Calculated properties

crystal & symmetry & case & theory & remark & result \\
\hline
amorphous In-Ga-Zn oxide (In:Ga:Zn = 3:2:1) & - & In atom (bonded to 6 O; 2.74 Å from the defect) at interstitial H (charge +1; as a hydroxyl; nearest metals Ga at 2.5 Å, In at 2.6 Å, Ga at 2.6 Å, In at 2.7 Å and In at 2.8 Å) & HSE06 on r2SCAN geometries & such values missed their lab check, which had only other elements; a learned potential made the glass & QCC C_Q for In-115 208 MHz \\
β-Si3N4(0001) with respective NH2 and NH surface densities of 6.0 and 6.0 nm⁻² & - & reaction N-SiH(NH2)2* + NH3 → N-Si(NH2)3* + H2 (co-reactant's ligand exchange; following N-H* + SiH2Cl2 → N-SiH2Cl* + HCl and then N-SiH2Cl* + NH3 → N-SiH2(NH2)* + HCl and then N-SiH2(NH2)* + NH3 → N-SiH(NH2)2* + H2; the grafted Si is bonded to one NH of the surface), 1.50 nm² cell & transition-state theory on RPBE//r2SCAN+rVV10 & r2SCAN+rVV10 missed its lab check on barriers; a higher saddle may lie on the way & log10(r/s⁻¹) per free site from the gas at 1 Torr and 100 °C -22.4; log10(r/s⁻¹) per free site from the gas at 1 Torr and 200 °C -17.3; log10(r/s⁻¹) per free site from the gas at 1 Torr and 300 °C -14.0; log10(r/s⁻¹) per free site from the gas at 1 Torr and 400 °C -11.6 \\
Re_2 cluster on monolayer WS2 & - & unreacted with the surface & HSE06+D3(BJ)//r2SCAN+rVV10 & the same calculation in r2SCAN+rVV10 missed its lab check; rests on an intact structure that is metastable against reacting with the surface & heaped or upright form energy, taken relative to the flat-lying form -0.84 eV \\
diamond(111), with one H on each top C atom & - & ordered monolayer of the alkene C20H40 (C-H* + R-CH=CH2 → C-CH2CH2R*, R = octadecyl), 3.65 molecules per nm², 1 per cell & r2SCAN+rVV10 on rev-vdW-DF2 geometries & not checked against measurements & reaction energy per molecule relative to the uncoated surface and gas-phase molecules (negative = favorable) -1.75 eV \\
nickel monosilicide (NiSi) & Pnma & phosphorus at an interstitial site (P(i)), another low site, P takes a site of Ni and pushes that atom out, P next to 3 Ni and 4 Si, host Ni displaced off the lattice sites, 0.54 Å from the nearest ideal Ni site & DFT-r2SCAN & - & closest P-Ni contact 2.14 angstrom; closest P-Si contact 2.22 angstrom \\
a free-standing (100) film of 4 cation layers cut from polar orthorhombic (Pca21) ZrO2 & - & polar axis c, with 2 H2O taken up on each face per 26 Å² cell & PBEsol on r2SCAN+rVV10 geometries & the same calculation in r2SCAN+rVV10 missed its lab check; the bare film is only metastable & energy of adsorption on the initially bare film, per H2O (negative when energetically favoured) -1.581 eV \\
the aqueous conversion of [Ce(C6H4O2)2(OH)(H2O)]²⁻ (roughly trigonal prismatic, doublet, ligand bound by 4 phenolic O) to [Ce(C6H4O2)2(OH)]²⁻ (square pyramidal, doublet, ligand bound by 4 phenolic O) & - & balanced by liquid water; ligand, in any protonation state: catecholate & ωB97M-V/SMD//B3LYP-D4 with no outer waters & not checked against measurements & standard free energy change ΔG° at 25 °C 0.5 kJ/mol \\
Ir_2/α-Al2O3(0001) (fluorinated surface, 15.3 bridging F nm⁻²) & - & lowest heaped or upright form & r2SCAN+rVV10 & - & shortest intracluster Ir–Ir distance 2.19 angstrom; d_min to surface F 2.43 angstrom; net Bader charge of the cluster 0.02 e; μ_spin(cluster), Hirshfeld 3.9 μB; adhesion energy relative to the free cluster frozen in its supported geometry (positive = bound) 0.46 eV \\
aqueous reaction S(O)2(OH)(OOH) + H16OSi10 (SMILES O[Si]12[SiH2][SiH]3[SiH2][SiH]([SiH2][SiH]([SiH2]3)[SiH2]1)[SiH2]2) → H2SO4 + H16O2Si10 (SMILES O[Si]12O[SiH2][SiH]3[SiH2][SiH]([SiH2][SiH]([SiH2]3)[SiH2]1)[SiH2]2) & - & undissociated molecules at 1 mol/L in pure water, no explicit solvent & ωB97M-V/SMD//B3LYP-D4 & checked against only a few measurements & Gibbs free energy of reaction at 25 °C -521.4 kJ/mol; reaction electronic energy -525.4 kJ/mol \\
Ru(0001) surface with a (2×2) overlayer of O in hcp hollows at 0.25 ML coverage & - & band of the C-H stretch of CH bonded to two C and Ru (8 modes per cell) at the reacting site after the step RuCp2 → C10H9Ru* + H* (RuCp2 dissociates at a C-H bond of a ring), 1.0 nm² cell & r2SCAN+rVV10 & the product may have lower forms & d_avg of the bonds involved in the stretching mode 1.081 angstrom; Cartesian IFC between the bonded atoms in the bond direction 33.7 eV/Å² \\
reaction Ni(CH2CHCH2)Cp(g) + 5 AlH3(N(CH3)3)(g) → NiAl3(s) + AlH2(CH2CHCH2)(g) + AlCp(g) + 5 N(CH3)3(g) + 13/2 H2(g) & - & - & ωB97M-V with measured sublimation enthalpies and rev-vdW-DF2's formation energy of the solid & this method missed its lab check & 298 K reaction enthalpy -0.65 eV \\
N on Si's site with added H near the interface of nitrided SiO2 on 4H-SiC(11-20) & - & 2.3 Å into the 4H-SiC from interface 1 & DFT-HSE06 & one site in one model; the passivant doesn't stay bonded at the defect; its depth differs with its charge & total spin magnetic moment (q = +1) 1 μB; largest atomic Hirshfeld spin population, on C, charge state +1 0.53 μB \\